{"formula": "Al₄FeMn₃", "sg": "P4/mmm", "xc": "PBEsol+DMFT", "theoretical energy gap [eV]": 0.0}